Computed values

Crystal & Symmetry & Functional & Average distance between Ba and its 6 nearest neighbours [Å] \\
\hline
monoclinic BaIrO4 & C2/c, No. 15 & r2SCAN & 2.699 \\